{"compound": "ScNbSi2", "space_group": "Pmn21", "system": "(100) surface, 7.3 Å film", "method": "GGA-PBE", "workfunction [eV]": 3.83}
{"compound": "GaAl4BAs6", "space_group": "Cm", "method": "rev-vdW-DF2", "remark": "doubtful: it includes the strain energy of another functional's geometry", "ΔE_f [eV atom⁻¹]": -0.28}
{"compound": "ilmenite-type manganese metastannate", "method": "r²SCAN", "maximum local spin moment [Bohr magnetons]": 4.156}
{"compound": "CsRb3Au7Sn2", "space_group": "No. 160", "method": "r²SCAN", "mass density [g cm⁻³]": 8.317, "average nearest-neighbor distance [angstrom]": 2.948, "cell parameter a [angstrom]": 6.892, "length of lattice vector c [angstrom]": 29.20, "mean Cs–neighbor distance (17 nearest neighbors) [angstrom]": 3.907, "mean Rb–neighbor distance (17 nearest neighbors) [angstrom]": 3.952}
{"compound": "ordered GaAs0.875Sb0.125", "space_group": "No. 8", "system": "zinc at the gallium position (Zn_{Ga}) (site 4 of 8), 1/24 substitution", "method": "GGA-PBEsol", "substitutional energy [eV]": 0.51}
{"compound": "TlBiS2 (thallium bismuth sulfide)", "space_group": "No. 166", "system": "(11-20) surface plane, 8.2-Å-thick slab", "method": "GGA-PBE", "electron affinity (EA) [eV]": 3.22}
{"compound": "Sn3Se2Te", "space_group": "No. 71", "system": "neutral selenium antisite on the tellurium site (Se_{Te}), pure-element reservoirs, 30-atom supercell", "method": "PET-OMAD-S (machine-learned potential)", "E_form [eV]": -0.35}
{"compound": "(11-20)-oriented GaAlO3 surface", "space_group": "No. 161", "system": "4.9-Å-thick slab", "method": "GGA-PBEsol", "surface energy σ [J/m^2]": 1.71}
{"compound": "LuNi2B2C", "space_group": "I4/mmm", "system": "(100) surface, 3.4 Å film", "method": "LDA", "workfunction [eV]": 4.84}
{"compound": "MoCoSi", "space_group": "F-43m", "system": "(110) surface, 9.8 Å film", "method": "GGA-PBE", "surface energy σ [J/m^2]": 1.84}
{"compound": "WMoS2Se2", "space_group": "No. 6", "method": "r2SCAN+D3(BJ)", "mean Mo–neighbor distance (6 nearest neighbors) [angstrom]": 2.475}
{"compound": "ordered Mg0.5Zn0.5O", "space_group": "No. 123", "method": "GGA-PBEsol", "low-frequency dielectric constant": 16.1}
{"compound": "inverse spinel magnesium orthotitanate", "space_group": "No. 74", "system": "neutral oxygen monovacancy (V_{O}) (next to 3 Mg and 1 Ti), pure-element reservoirs, 28-atom supercell", "method": "GGA-PBE", "E_form [eV]": 6.03}
{"compound": "La2AgCuSi2", "space_group": "P-6m2", "system": "(11-20) surface, 4.2 Å film", "method": "GGA-PBEsol", "average nearest-neighbor distance [angstrom]": 2.579, "slab thickness between the outermost nuclei [angstrom]": 2.515, "shortest interatomic distance d_min [angstrom]": 2.317}
{"compound": "(11-20)-oriented CoNi surface", "space_group": "No. 166", "system": "7.3-Å-thick slab", "method": "GGA-PBEsol", "surface energy σ [J/m^2]": 2.83}
{"compound": "(100)-oriented beta-nickel diarsenide surface", "system": "7.0-Å-thick slab", "method": "GGA-PBE", "remark": "doubtful", "electronic density of states near the Fermi level (within about 0.2 eV) [states/eV per atom]": 0.543}